Q: What does DSH give for LaCaCsCl6 (space group No. 149) (same cell size and shape as CsCaLaBr6)?
A: The calculated band gap is 9.28 eV.

Task: estimate the PET-OMAD-S (machine-learned potential) result for TaWN (space group P4/nmm).
Answer: Hill shear modulus 162.5 GPa, Young's modulus (Voigt–Reuss–Hill average) 417.1 GPa, elastic stiffness coefficient c11 487.1 GPa, elastic stiffness coefficient c12 295.0 GPa, elastic stiffness coefficient c13 190.3 GPa and elastic stiffness coefficient c33 561.9 GPa